Sr2BiVO6 (space group Cmc21), 300 K by DFT-r2SCAN => lattice component of thermal conductivity (κl) 1.7 W/m·K, lattice contribution to thermal conductivity in the isotopically pure limit 1.7 W/m·K, phonon thermal conductivity κph in grains of size 100 nm 1.3 W/m·K, phonon thermal diffusivity 0.84 mm²/s, CV/V 2.00 MJ/(m³ K), heat-capacity-weighted anharmonic linewidth-to-frequency ratio in percent 3.5